{"compound": "scheelite-type SrMoO4", "space_group": "I41/a", "method": "r²SCAN", "formation energy from the elements [eV atom⁻¹]": -2.77, "lab value": "formation enthalpy = -1549.3 kJ/mol, or -2.6762 eV/atom (tetragonal, 298 K)"}
{"compound": "intermetallic AcHgIn", "space_group": "C2/m", "method": "r²SCAN", "formation energy from the elements [eV atom⁻¹]": -0.61}
{"compound": "Ti4GeC3", "space_group": "P63/mmc", "method": "r²SCAN", "formation energy from the elements [eV atom⁻¹]": -0.96}
{"compound": "hafnium zirconium silicide (Hf2ZrSi2)", "space_group": "Cmmm", "method": "r²SCAN", "formation energy from the elements [eV atom⁻¹]": -0.88}
{"compound": "strontium gold silicide (Sr2Au6Si3)", "space_group": "R-3c", "system": "nonmagnetic calculation", "method": "r²SCAN", "formation energy from the elements [eV atom⁻¹]": -0.47}
{"compound": "InI2", "space_group": "Pnna", "method": "r2SCANh", "formation energy from the elements [eV atom⁻¹]": -0.66}
{"compound": "HgInAsSe", "space_group": "R3m", "method": "r2SCAN+rVV10", "formation energy from the elements [eV atom⁻¹]": -0.32}
{"compound": "NaSrZn2GaSi", "space_group": "Fmmm", "method": "r2SCAN+rVV10", "formation energy from the elements [eV atom⁻¹]": -0.19}
{"compound": "α-HgS", "method": "HSE06+D3", "formation energy from the elements [eV atom⁻¹]": -0.25, "lab value": "formation enthalpy = -58.2 kJ/mol (298 K, red form)"}
{"compound": "SrSb3O6", "space_group": "R-3", "method": "GGA-PBEsol", "formation energy from the elements [eV atom⁻¹]": -1.57}
{"compound": "palladium copper antimonide (Pd12Cu6Sb)", "space_group": "R-3", "method": "r2SCAN+rVV10", "formation energy from the elements [eV atom⁻¹]": -0.15}
{"compound": "zirconium oxide (Zr2O)", "space_group": "P-3m1", "method": "r²SCAN", "formation energy from the elements [eV atom⁻¹]": -1.91}
{"compound": "silver scandium fluoride (Ag6ScF12)", "space_group": "R-3", "method": "r²SCAN", "formation energy from the elements [eV atom⁻¹]": -1.89}
{"compound": "B2F4", "space_group": "P21/c", "method": "rev-vdW-DF2", "formation energy from the elements [eV atom⁻¹]": -2.42}
{"compound": "intermetallic Mn4Al3", "space_group": "C2/m", "method": "r²SCAN", "formation energy from the elements [eV atom⁻¹]": -0.17}
{"compound": "barium lutetium indium oxide (Ba3Lu2In2O9)", "space_group": "R32", "method": "r²SCAN", "formation energy from the elements [eV atom⁻¹]": -2.84}